{"compound": "Tb2HfS5", "space_group": "Pnma, No. 62", "method": "r2SCAN", "volume per atom [Å³ per atom]": 20.3}
{"compound": "ordered Ba0.125Sr0.5Ca0.375", "space_group": "P4/mmm, No. 123", "method": "r2SCAN", "volume per atom [Å³ per atom]": 51.8}